- trigonal In3Pt2 [P-3m1], point defect Mo_In (6-fold site), site fraction 1/18: HSE06 ΔE_sub 2.35 eV
- trigonal Zr6C2N [P-31m], point defect Ti_Zr, site fraction 1/18: GAM (remark: doubtful: it includes the strain energy of another functional's geometry) ΔE_sub 0.21 eV
- rhombohedral ordered Hf0.875Ti0.125C [R-3m], point defect W_Hf (site 2 of 4), site fraction 1/21: r²SCAN+SOC (remark: doubtful: it includes the strain energy of another functional's geometry) ΔE_sub 2.08 eV
- tetragonal OsK2O2Cl4 [I4/mmm], point defect Te_Cl, site fraction 1/16: HSE06 ΔE_sub 2.30 eV
- monoclinic Sn3Ge4Si5 [Pm], point defect P_Ge (next to 2 Ge and 2 Si), site fraction 1/8: LDA (remark: doubtful: it includes the strain energy of another functional's geometry) ΔE_sub 0.41 eV
- Cu2GeSe3 [P31m], Al substituting for Ge, 1 in 6: rMS-RPBEl (remark: doubtful: it includes the strain energy of another functional's geometry) ΔE_sub -2.01 eV
- Ga3SeS2, point defect Pb_Ga (site 4 of 6) in a sheet, site fraction 1/18: LDA (remark: doubtful: it includes the strain energy of another functional's geometry) ΔE_sub 2.02 eV
- hexagonal Pt3W [P63/mmc], point defect Nb_W, site fraction 1/6: r²SCAN+SOC (remark: doubtful: it includes the strain energy of another functional's geometry) ΔE_sub -2.05 eV